Relaxed structures from a DFT study of the reaction GaEt3 → GaEt2* + Et* (dissociative adsorption) on bare TiN(100)

They can include metastable forms and reference structures, such as a clean host or a free molecule. Learned potentials proposed many of the starting structures, and made any amorphous part.

A slab (C6GaH15N52Ti52), relaxed in r2SCAN+rVV10 with the first 52 atoms held:
126
Lattice="10.77 0 0 0 10.77 0 0 0 25" pbc="T T F"
N 0 0 6
Ti 2.071 0.414 6
N 4.142 0.828 6
Ti 6.213 1.243 6
N 8.285 1.657 6
Ti 10.356 2.071 6
N 1.657 2.485 6
Ti 3.728 2.9 6
N 5.799 3.314 6
Ti 7.87 3.728 6
N 9.941 4.142 6
Ti 1.243 4.557 6
N 3.314 4.971 6
Ti 5.385 5.385 6
N 7.456 5.799 6
Ti 9.527 6.213 6
N 0.828 6.628 6
Ti 2.9 7.042 6
N 4.971 7.456 6
Ti 7.042 7.87 6
N 9.113 8.285 6
Ti 0.414 8.699 6
N 2.485 9.113 6
Ti 4.557 9.527 6
N 6.628 9.941 6
Ti 8.699 10.356 6
Ti 0 0 8.112
N 2.071 0.414 8.112
Ti 4.142 0.828 8.112
N 6.213 1.243 8.112
Ti 8.285 1.657 8.112
N 10.356 2.071 8.112
Ti 1.657 2.485 8.112
N 3.728 2.9 8.112
Ti 5.799 3.314 8.112
N 7.87 3.728 8.112
Ti 9.941 4.142 8.112
N 1.243 4.557 8.112
Ti 3.314 4.971 8.112
N 5.385 5.385 8.112
Ti 7.456 5.799 8.112
N 9.527 6.213 8.112
Ti 0.828 6.628 8.112
N 2.9 7.042 8.112
Ti 4.971 7.456 8.112
N 7.042 7.87 8.112
Ti 9.113 8.285 8.112
N 0.414 8.699 8.112
Ti 2.485 9.113 8.112
N 4.557 9.527 8.112
Ti 6.628 9.941 8.112
N 8.699 10.356 8.112
N 10.766 0.003 10.247
Ti 2.057 0.415 10.224
N 4.143 0.828 10.238
Ti 6.229 1.246 10.226
N 8.284 1.659 10.243
N 1.653 2.483 10.239
Ti 3.725 2.9 10.226
N 5.801 3.315 10.24
Ti 7.886 3.715 10.246
N 9.942 4.14 10.248
Ti 1.233 4.549 10.227
N 3.314 4.97 10.237
Ti 5.389 5.385 10.221
N 7.459 5.796 10.242
Ti 9.53 6.2 10.232
N 0.829 6.629 10.238
Ti 2.902 7.041 10.22
N 4.973 7.455 10.237
Ti 7.043 7.871 10.219
N 9.113 8.286 10.243
Ti 0.411 8.708 10.232
N 2.484 9.113 10.238
Ti 4.555 9.526 10.219
N 6.629 9.941 10.236
Ti 8.705 10.375 10.241
Ti 10.34 2.073 10.274
Ti 4.15 0.822 12.228
Ti 1.707 2.486 12.232
Ti 5.783 3.324 12.237
Ti 3.314 4.98 12.231
Ti 7.448 5.8 12.236
Ti 0.839 6.647 12.231
Ti 4.97 7.453 12.233
Ti 9.108 8.276 12.237
Ti 2.498 9.113 12.232
Ti 6.621 9.921 12.227
Ti 8.228 1.645 12.296
Ti 9.953 4.194 12.282
Ti 0.016 10.725 12.265
N 2.082 0.413 12.361
N 6.191 1.237 12.36
N 3.727 2.901 12.399
N 7.863 3.736 12.374
N 1.254 4.565 12.354
N 5.385 5.388 12.39
N 9.529 6.222 12.394
N 2.904 7.042 12.388
N 7.039 7.868 12.387
N 0.421 8.697 12.399
N 4.557 9.523 12.388
N 8.693 10.34 12.38
N 10.363 2.073 12.457
H 7.457 1.09 14.265
Ga 10.042 2.103 14.521
H 10.2 4.819 14.513
H 0.465 10.504 14.679
H 1.853 3.952 14.842
H 7.253 3.649 14.902
C 8.104 1.638 14.963
H 1.558 1.021 15.101
C 0.521 0.693 15.223
C 10.46 3.967 15.163
C 7.289 2.782 15.569
C 1.132 4.121 15.648
H 8.292 0.868 15.721
H 6.257 2.481 15.782
H 9.771 4.098 16.005
H 1.335 5.119 16.05
H 1.361 3.4 16.435
H 7.719 3.128 16.511
C 0.229 0.411 16.701
H 10.002 10.755 16.841
H 0.943 10.477 17.138
H 0.269 1.326 17.298

A slab (C6GaH15N52Ti52), relaxed in r2SCAN+rVV10 with the first 52 atoms held:
126
Lattice="10.77 0 0 0 10.77 0 0 0 25" pbc="T T F"
N 0 0 6
Ti 2.071 0.414 6
N 4.142 0.828 6
Ti 6.213 1.243 6
N 8.285 1.657 6
Ti 10.356 2.071 6
N 1.657 2.485 6
Ti 3.728 2.9 6
N 5.799 3.314 6
Ti 7.87 3.728 6
N 9.941 4.142 6
Ti 1.243 4.557 6
N 3.314 4.971 6
Ti 5.385 5.385 6
N 7.456 5.799 6
Ti 9.527 6.213 6
N 0.828 6.628 6
Ti 2.9 7.042 6
N 4.971 7.456 6
Ti 7.042 7.87 6
N 9.113 8.285 6
Ti 0.414 8.699 6
N 2.485 9.113 6
Ti 4.557 9.527 6
N 6.628 9.941 6
Ti 8.699 10.356 6
Ti 0 0 8.112
N 2.071 0.414 8.112
Ti 4.142 0.828 8.112
N 6.213 1.243 8.112
Ti 8.285 1.657 8.112
N 10.356 2.071 8.112
Ti 1.657 2.485 8.112
N 3.728 2.9 8.112
Ti 5.799 3.314 8.112
N 7.87 3.728 8.112
Ti 9.941 4.142 8.112
N 1.243 4.557 8.112
Ti 3.314 4.971 8.112
N 5.385 5.385 8.112
Ti 7.456 5.799 8.112
N 9.527 6.213 8.112
Ti 0.828 6.628 8.112
N 2.9 7.042 8.112
Ti 4.971 7.456 8.112
N 7.042 7.87 8.112
Ti 9.113 8.285 8.112
N 0.414 8.699 8.112
Ti 2.485 9.113 8.112
N 4.557 9.527 8.112
Ti 6.628 9.941 8.112
N 8.699 10.356 8.112
N 0.001 0.002 10.236
Ti 2.072 0.419 10.221
N 4.142 0.831 10.241
Ti 6.209 1.259 10.227
N 8.285 1.658 10.236
Ti 10.355 2.073 10.219
N 1.661 2.488 10.24
Ti 3.741 2.917 10.247
N 5.796 3.314 10.245
Ti 7.85 3.733 10.239
N 9.94 4.143 10.242
Ti 1.258 4.559 10.23
N 3.316 4.972 10.246
N 7.452 5.795 10.245
Ti 9.519 6.211 10.231
N 0.828 6.628 10.239
Ti 2.908 7.031 10.232
N 4.972 7.451 10.239
Ti 7.04 7.857 10.222
N 9.113 8.283 10.237
Ti 0.417 8.701 10.22
N 2.486 9.112 10.238
Ti 4.557 9.523 10.227
N 6.627 9.943 10.237
Ti 8.7 10.354 10.22
Ti 5.38 5.369 10.28
Ti 0.003 0 12.232
Ti 4.135 0.814 12.238
Ti 8.304 1.649 12.226
Ti 1.654 2.475 12.233
Ti 9.947 4.137 12.234
Ti 0.81 6.638 12.232
Ti 4.97 7.505 12.235
Ti 9.116 8.297 12.23
Ti 2.477 9.113 12.232
Ti 6.635 9.949 12.227
Ti 5.816 3.263 12.299
Ti 3.263 4.978 12.288
Ti 7.496 5.817 12.26
N 2.068 0.414 12.389
N 6.22 1.223 12.362
N 10.358 2.068 12.387
N 3.719 2.89 12.373
N 7.887 3.725 12.377
N 1.229 4.555 12.383
N 9.528 6.22 12.399
N 2.891 7.053 12.364
N 7.048 7.88 12.354
N 0.414 8.703 12.388
N 4.557 9.528 12.397
N 8.703 10.356 12.388
N 5.384 5.394 12.476
H 6.491 2.556 14.281
H 2.553 4.909 14.397
Ga 5.27 5.047 14.552
H 7.549 6.298 14.669
H 5.708 8.221 14.721
H 3.945 2.092 14.848
C 5.863 3.133 14.973
H 3.093 7.421 14.973
C 3.334 5.249 15.099
C 6.64 6.308 15.297
C 4.789 2.201 15.537
C 6.229 7.756 15.567
H 5.184 1.201 15.745
C 2.916 6.603 15.676
H 6.592 3.38 15.755
H 7.087 8.4 15.789
H 3.259 4.483 15.88
H 1.852 6.626 15.938
H 6.983 5.848 16.232
H 5.547 7.816 16.416
H 4.375 2.581 16.474
H 3.474 6.83 16.585

A slab (C6GaH15N52Ti52), relaxed in r2SCAN+rVV10 with the first 52 atoms held:
126
Lattice="10.77 0 0 0 10.77 0 0 0 25" pbc="T T F"
N 0 0 6
Ti 2.071 0.414 6
N 4.142 0.828 6
Ti 6.213 1.243 6
N 8.285 1.657 6
Ti 10.356 2.071 6
N 1.657 2.485 6
Ti 3.728 2.9 6
N 5.799 3.314 6
Ti 7.87 3.728 6
N 9.941 4.142 6
Ti 1.243 4.557 6
N 3.314 4.971 6
Ti 5.385 5.385 6
N 7.456 5.799 6
Ti 9.527 6.213 6
N 0.828 6.628 6
Ti 2.9 7.042 6
N 4.971 7.456 6
Ti 7.042 7.87 6
N 9.113 8.285 6
Ti 0.414 8.699 6
N 2.485 9.113 6
Ti 4.557 9.527 6
N 6.628 9.941 6
Ti 8.699 10.356 6
Ti 0 0 8.112
N 2.071 0.414 8.112
Ti 4.142 0.828 8.112
N 6.213 1.243 8.112
Ti 8.285 1.657 8.112
N 10.356 2.071 8.112
Ti 1.657 2.485 8.112
N 3.728 2.9 8.112
Ti 5.799 3.314 8.112
N 7.87 3.728 8.112
Ti 9.941 4.142 8.112
N 1.243 4.557 8.112
Ti 3.314 4.971 8.112
N 5.385 5.385 8.112
Ti 7.456 5.799 8.112
N 9.527 6.213 8.112
Ti 0.828 6.628 8.112
N 2.9 7.042 8.112
Ti 4.971 7.456 8.112
N 7.042 7.87 8.112
Ti 9.113 8.285 8.112
N 0.414 8.699 8.112
Ti 2.485 9.113 8.112
N 4.557 9.527 8.112
Ti 6.628 9.941 8.112
N 8.699 10.356 8.112
N 0.001 0.002 10.236
Ti 2.071 0.419 10.221
N 4.143 0.83 10.24
Ti 6.211 1.258 10.225
N 8.285 1.658 10.236
Ti 10.355 2.073 10.219
N 1.66 2.488 10.241
Ti 3.741 2.914 10.245
N 5.797 3.313 10.245
Ti 7.852 3.732 10.239
N 9.94 4.143 10.243
Ti 1.254 4.559 10.229
N 7.452 5.795 10.245
Ti 9.518 6.211 10.232
N 0.827 6.628 10.237
Ti 2.906 7.033 10.228
N 4.972 7.452 10.241
Ti 7.04 7.856 10.223
N 9.112 8.284 10.237
Ti 0.415 8.702 10.22
N 2.486 9.112 10.239
Ti 4.556 9.524 10.227
N 6.627 9.942 10.238
Ti 8.7 10.354 10.22
N 3.315 4.971 10.25
Ti 5.382 5.369 10.276
Ti 0.003 0 12.232
Ti 4.135 0.814 12.237
Ti 8.306 1.65 12.226
Ti 1.655 2.478 12.234
Ti 9.951 4.138 12.235
Ti 0.808 6.637 12.23
Ti 4.97 7.502 12.236
Ti 9.113 8.297 12.231
Ti 2.478 9.115 12.231
Ti 6.634 9.948 12.228
Ti 5.817 3.259 12.297
Ti 3.26 4.978 12.28
Ti 7.497 5.815 12.259
N 2.069 0.414 12.389
N 6.22 1.222 12.361
N 10.359 2.068 12.387
N 3.72 2.891 12.373
N 7.887 3.724 12.375
N 1.234 4.558 12.387
N 9.528 6.22 12.399
N 2.892 7.06 12.36
N 7.044 7.881 12.36
N 0.413 8.704 12.387
N 4.557 9.527 12.398
N 8.703 10.356 12.388
N 5.382 5.387 12.468
H 6.5 2.527 14.293
Ga 5.282 5.026 14.54
H 2.73 5.859 14.503
H 7.537 6.337 14.667
H 4.028 2.002 14.857
C 5.894 3.126 14.984
H 2.869 4.201 15.076
C 3.349 5.184 15.106
H 6.226 7.384 15.11
C 6.6 6.362 15.252
C 4.815 2.227 15.585
H 6.636 3.383 15.75
H 5.224 1.276 15.94
H 4.317 2.702 16.434
C 3.323 5.72 16.546
H 3.758 6.721 16.607
C 6.969 6.14 16.722
H 7.399 5.148 16.883
H 2.305 5.78 16.941
H 7.705 6.868 17.075
H 3.896 5.081 17.224
H 6.096 6.22 17.371

A slab (C6GaH15N52Ti52), relaxed in r2SCAN+rVV10 with the first 52 atoms held:
126
Lattice="10.77 0 0 0 10.77 0 0 0 25" pbc="T T F"
N 0 0 6
Ti 2.071 0.414 6
N 4.142 0.828 6
Ti 6.214 1.243 6
N 8.285 1.657 6
Ti 10.356 2.071 6
N 1.657 2.485 6
Ti 3.728 2.9 6
N 5.799 3.314 6
Ti 7.87 3.728 6
N 9.942 4.142 6
Ti 1.243 4.557 6
N 3.314 4.971 6
Ti 5.385 5.385 6
N 7.456 5.799 6
Ti 9.527 6.214 6
N 0.828 6.628 6
Ti 2.9 7.042 6
N 4.971 7.456 6
Ti 7.042 7.87 6
N 9.113 8.285 6
Ti 0.414 8.699 6
N 2.485 9.113 6
Ti 4.557 9.527 6
N 6.628 9.942 6
Ti 8.699 10.356 6
Ti 0 0 8.112
N 2.071 0.414 8.112
Ti 4.142 0.828 8.112
N 6.214 1.243 8.112
Ti 8.285 1.657 8.112
N 10.356 2.071 8.112
Ti 1.657 2.485 8.112
N 3.728 2.9 8.112
Ti 5.799 3.314 8.112
N 7.87 3.728 8.112
Ti 9.942 4.142 8.112
N 1.243 4.557 8.112
Ti 3.314 4.971 8.112
N 5.385 5.385 8.112
Ti 7.456 5.799 8.112
N 9.527 6.214 8.112
Ti 0.828 6.628 8.112
N 2.9 7.042 8.112
Ti 4.971 7.456 8.112
N 7.042 7.87 8.112
Ti 9.113 8.285 8.112
N 0.414 8.699 8.112
Ti 2.485 9.113 8.112
N 4.557 9.527 8.112
Ti 6.628 9.942 8.112
N 8.699 10.356 8.112
N 0 -0.001 10.237
Ti 2.071 0.419 10.225
N 4.142 0.829 10.237
Ti 6.212 1.241 10.22
N 8.284 1.658 10.236
Ti 10.356 2.086 10.225
N 1.655 2.491 10.238
Ti 3.721 2.909 10.226
N 5.801 3.314 10.239
Ti 7.88 3.732 10.232
N 9.944 4.145 10.247
N 3.31 4.97 10.247
Ti 5.374 5.383 10.233
N 7.458 5.799 10.243
Ti 9.546 6.206 10.244
N 0.829 6.627 10.244
Ti 2.886 7.027 10.244
N 4.968 7.453 10.242
Ti 7.045 7.868 10.22
N 9.114 8.282 10.239
Ti 0.417 8.682 10.225
N 2.487 9.112 10.237
Ti 4.56 9.523 10.218
N 6.628 9.939 10.236
Ti 8.697 10.356 10.22
Ti 1.239 4.571 10.273
Ti 4.153 0.828 12.23
Ti 8.28 1.642 12.229
Ti 1.667 2.436 12.232
Ti 5.813 3.305 12.233
Ti 7.446 5.804 12.236
Ti 4.971 7.464 12.236
Ti 9.098 8.288 12.234
Ti 2.499 9.134 12.228
Ti 6.627 9.94 12.233
Ti 10.763 10.763 12.226
Ti 9.898 4.121 12.274
Ti 3.363 4.965 12.271
Ti 0.824 6.688 12.297
N 2.074 0.415 12.396
N 6.214 1.237 12.387
N 10.353 2.059 12.353
N 3.735 2.888 12.362
N 7.866 3.72 12.395
N 5.391 5.384 12.398
N 9.517 6.217 12.374
N 2.911 7.054 12.381
N 7.041 7.872 12.389
N 0.407 8.721 12.36
N 4.561 9.529 12.386
N 8.696 10.355 12.388
N 1.244 4.55 12.458
H 1.021 7.62 14.278
Ga 1.139 4.847 14.526
H 9.514 3.604 14.562
H 3.806 4.708 14.634
H 0.532 1.738 14.821
H 9.365 6.803 14.904
C 0.778 6.804 14.971
H 3.059 3.205 15.095
C 10.404 3.697 15.207
C 2.952 4.29 15.195
C 0.091 2.306 15.648
C 10.175 7.088 15.582
H 1.559 6.935 15.73
H 10.048 8.147 15.829
H 10.041 1.699 16.044
H 10.017 4.249 16.072
H 0.854 2.373 16.427
H 10.022 6.526 16.506
C 3.118 4.705 16.662
H 3.153 5.791 16.771
H 4.036 4.306 17.104
H 2.284 4.35 17.275
